Computed values

## O3Se5Zr5 (Cm, No. 8)
MACE-MPA-0 (machine-learned potential) results
volume per atom: 20.8 Å³/atom

## B1 HfN, Co on the Hf site (CoHf), 1 in 16
r²SCAN-L results
density of electronic states g(E) within roughly 0.4 eV on either side of the Fermi level: 0.445 states/eV per atom

## Ru3W(100) surface (I4/mmm, No. 139), 3.8 Å film
DFT (r2SCAN) results
mean NN distance: 2.491 Å
separation of the film's two opposite outermost atomic planes: 2.546 Å
minimum interatomic distance: 2.476 Å

## Al5Ni4Ta(110) surface (P4/mmm, No. 123), 8.0 Å film
DFT (r2SCAN) results
remark: doubtful
density of electronic states g(E) within roughly 0.2 eV on either side of the Fermi level: 0.582 states/eV per atom

## Ta2AlO6 (P42/mnm), (001) surface, 17.9 Å film
r²SCAN+SOC results
ionization energy: 5.14 eV

## HfZrCN (P3m1), Cl substituting for N (site 1 of 3), 1 in 9
DFT-PBEsol results
density of electronic states g(E) within roughly 0.4 eV on either side of the Fermi level: 0.257 states/eV per atom

## Ga3Al2P3Sb2 (Imm2), (100) surface, 8.1 Å film
optPBE-vdW results
ionization energy: 5.30 eV

## BaF6Re(11-20) surface (R-3m, No. 166), 7.5 Å film
DFT-PBEsol results
maximum local spin moment: 1.654 Bohr magnetons